formula  system  functional  remark  result
wurtzite GaN with 41.7% Sc on the cation sublattice  (0001) film at -1% biaxial strain, one quasi-random Ga28Sc20N48 cell, single domain  DFT (r2SCAN)  not checked against measurements  elastic tensor component C11 280 GPa; elastic tensor component C12 144 GPa; elastic tensor component C13 128 GPa; elastic tensor component C33 231 GPa; elastic tensor component C44 71 GPa
the reaction SiI2N(C(CH3)(NCH3))(CH3)* → Me-amd* + SiI2* on Ni-terminated δ-Ni2Si(100) (axes b < a < c)  Me-amd: N,N'-dimethylacetamidinate  rev-vdW-DF2  the barrier may be too low, as DFT didn't follow the whole path  length of the breaking N-Si bond in the transition state 2.42 angstrom; transition-state imaginary-mode wavenumber with immobile slab atoms, sign dropped 104 cm⁻¹; net adsorbate charge at the transition state from Bader analysis -0.18 e; ZPE correction to the forward barrier -0.03 eV
reaction (MeCp)* → cyclo[C(CH2)CHCHCHCH]* + H* on Pt(111)  -  rev-vdW-DF2  -  length of the breaking C-H bond in the transition state 1.46 angstrom; transition-state imaginary-mode wavenumber with immobile slab atoms, sign dropped 822 cm⁻¹; net adsorbate charge at the transition state from Bader analysis 0.26 e; ZPE correction to the forward barrier -0.15 eV
fluorine substituting for oxygen in amorphous indium gallium zinc oxide (In:Ga:Zn = 1:2:1)  at an O site originally bonded to Ga at 1.83 Å, Zn at 1.91 Å, Ga at 1.97 Å, Fermi level at the conduction band minimum, against ½F2 and ½O2  DD-PBE0  a learned potential made the glass; not checked against measurements; one site in one model; may include the glass's own relaxation; the ion has left its site, so it's more like an interstitial near a neutral vacancy  defect formation energy, q = -1 -0.05 eV
the reaction HCN* → CH* + N* on Mo(110)  -  non-spin-polarized r2SCAN+rVV10//rev-vdW-DF2 in VASP  the same calculation in rev-vdW-DF2 missed its lab check; these minima needn't be the lowest  E_a,fwd (from the adjacent pre-TS minimum) 0.622 eV; reverse barrier height measured from the first local minimum past the saddle point 1.730 eV
the gas-phase dissociation CFBr2 → CBr2 + F  -  CCSD(T)//ωB97X-D3(BJ)  not checked against measurements  bond dissociation energy at 0 K 4.12 eV
one Ti atom on free-standing pristine monolayer 1T-HfS2  where it lands  r2SCAN+rVV10  this method missed its lab check  atom–sheet distance, measured from the sheet's mid-plane 2.33 angstrom
oxidative addition Ru(C6H6)(g) + Si2H6(g) → Ru(C6H6)(SiH3)2(g)  -  ωB97X-D3(BJ)  -  length of the reacting Si–Si bond in the second reactant 2.33 angstrom; Mayer bond order (MBO) of the second reactant's reacting Si–Si bond 0.95; Hirshfeld partial charge on Si at the reaction site of the second reactant 0.2 e
Ir(CH2CHCH2)2(ads) → Ir(CH2CHCH2)(ads) + CH2CHCH2(ads) on IrSi(011) with Si termination, axes b < a < c  -  harmonic transition-state theory on r2SCAN+rVV10//rev-vdW-DF2  the same calculation in rev-vdW-DF2 missed its lab check on barriers; the barrier may be too low, as DFT didn't follow the whole path  log10 of the forward rate constant in s⁻¹ at 200 °C 8.3; log10 of the forward rate constant in s⁻¹ at 300 °C 9.3; log10 of the forward rate constant in s⁻¹ at 400 °C 10.0; log10 of the reverse rate constant in s⁻¹ at 300 °C, per site at unit coverages 2.3
gas-phase silylation reaction SiCl(CH3)3 + SiH4 → CH3Si(CH3)2SiH3 + HCl  -  ωB97X-D3(BJ)  -  Si-Si distance (new bond in the first product) 2.33 Å; Si-Si Mayer bond order (new bond in the first product) 0.93; Hirshfeld charge of the reaction-site Si atom in the first product 0.29 e; r_H–Cl (new bond in product 2) 1.28 angstrom; Mayer bond order of the second product's new hydrogen–chlorine bond 0.99
amorphous Al2O3 with 7.2 OH/nm²  reaction Mo(cht)(CO)3 → Mo(cht)(CO)2* + CO (Mo(cht)(CO)3 = tricarbonyl(cycloheptatriene)molybdenum) at a full inhibitor layer of acetylacetone (enol) (bound by Hacac + OH* → C5H7O2* + H2O; 3.6 per nm²), 1.11 nm² cell, gas at 10 Pa  transition-state theory on r2SCAN+rVV10  not checked against measurements; a surface atom is drawn up, over an unknown barrier; an unconfirmed saddle; one patch of a glass that a learned potential made; the slab has a lower form; with estimated vibrations  log10(net TOF / s⁻¹) at 150 °C, without competing reactions -27.1; log10(net TOF / s⁻¹) at 250 °C, without competing reactions -22.3; log10(net TOF / s⁻¹) at 350 °C, without competing reactions -19.1
gas-phase dissociation NiCl2(py)⁺ → NiCl2⁺ + pyridine  py: pyridine  ωB97M-V//ωB97X-D3(BJ)  not checked against measurements; a ground state's spin is unsure; spin-contaminated  fragmentation energy at 0 K 3.26 eV